DFT results

With r²SCAN, we obtain for Au replacing C (Au_C) in 3C-silicon carbide in F-43m, #216 (q = +2, spin S = 1/2) (remark: rough, as its electronic state depends on the k-points; its structure depends on the supercell's size) a minimum principal value of the onsite force-constant tensor Φii of the gold atom of 15.9 eV/Å², an Au self-force constant in the principal direction of intermediate stiffness of 15.9 eV/Å² and a largest eigenvalue of the on-site force-constant matrix of Au of 20.6 eV/Å².